With PBEsol, we obtain for La6Sc3Pd2Ir10Sb9 (C222) (close pair) a density of states within about 0.4 eV of the Fermi energy of 0.661 states/eV per atom and a binding energy Eb of the defect pair (negative for attraction) of -0.129 eV. With r2SCAN, we obtain for La substituting for Sr in SrCuBi (P4/nmm) (1 in 8) a density of states within about 0.4 eV of the Fermi energy of 0.187 states/eV per atom. Calculations on a sodium-on-palladium substitution in palladium diselenide (Pa-3) (1 out of 8) with TM yield a density of states within about 0.4 eV of the Fermi energy of 0.548 states/eV per atom. With HSE06, we obtain for Sb substituting for Sn in BaPtGaSn2 (I4mm) (25% Sb) a density of states within about 0.4 eV of the Fermi energy of 0.279 states/eV per atom. Calculations on a boron-on-carbon substitution (site 1 of 4) in disilicon carbide (Cm) (1 out of 12) with LDA yield a density of states within about 0.4 eV of the Fermi energy of 0.108 states/eV per atom. Calculations on an iron-on-rhodium substitution in V7Rh (Im-3m) (1 out of 4) with HSE06 yield a density of states within about 0.4 eV of the Fermi energy of 0.880 states/eV per atom. Calculations on neutral iron on the calcium site in Ca6FeN5 (P6_3/mcm) (supercell size: 24 atoms) with MS0 (remark: doubtful: the cells may differ in a second way, such as a distortion that only some of them made, so their differences needn't come from the stated change) yield a density of states within about 0.4 eV of the Fermi energy of 0.103 states/eV per atom. With r2SCAN, we obtain for a neutral tin-site vacancy in Ti6ZnSn (Pm-3) (supercell size: 32 atoms) a density of states within about 0.4 eV of the Fermi energy of 1.290 states/eV per atom.